- [Ti(C2H4NO2)2(OH)2] (solvent: water), distorted octahedral, singlet, ligand bound by 2 amine N and 2 carboxyl O; ligand, in any protonation state: glycinate: B3LYP-D4/C-PCM with no outer waters shortest Ti–O(carboxyl) bond length 1.962 Å, d_max(Ti–O_carboxyl) 2.005 Å, shortest bond length from Ti to the ligand's amine N 2.198 Å, longest bond length from Ti to the ligand's amine N 2.302 Å, shortest Ti–O(hydroxide) distance 1.811 Å, Ti–OH bond length (max) 1.837 Å
- aqueous species Ti(C3H2O4)(OH)3(H2O)⁻, distorted octahedral, singlet, ligand bound by 2 carboxyl O; ligand, in any protonation state: malonate: B3LYP-D4/C-PCM with no outer waters shortest Ti–O(carboxyl) bond length 2.036 Å, d_max(Ti–O_carboxyl) 2.057 Å, shortest Ti–O(hydroxide) distance 1.846 Å, Ti–OH bond length (max) 1.860 Å, Ti–OH2 bond length 2.312 Å
- [Ti(C2H3O2)(OH)3(H2O)] (solvent: water), distorted octahedral, singlet, ligand bound by 2 carboxyl O; ligand, in any protonation state: acetate: B3LYP-D4/C-PCM with no outer waters shortest Ti–O(carboxyl) bond length 2.111 Å, d_max(Ti–O_carboxyl) 2.189 Å, length of the Ti–O(H) bond 1.828 Å, Ti–OH2 bond length 2.266 Å